Simulation summary

According to PBEsol against the same mixture, KVO4H2 in P2_12_12_1, no. 19 (compare: mixture) has an energy in PBEsol above the mixture of its competing phases of 26 meV per atom. According to r²SCAN+rVV10, the (0001) surface of Ce2Th3N6H2 in R-3m has an ionization energy of 4.71 eV.